Computed values

Compound, Space group, Functional, Remark, ΔE_mix vs. P1 CdGa2Se3Te and P1 CdAl2Se3Te [meV/atom]
CdAlGaSe3Te, P1, DFT-HSE06, doubtful: it includes the strain energy of another functional's geometry, 1.917